Calculations on the neutral Au vacancy (9-fold site) in SrAu6Ga2 (space group C2/m, monoclinic) (36-atom cell, chemical potentials of the pure elements) with r2SCAN yield a formation energy E_f of 0.59 eV.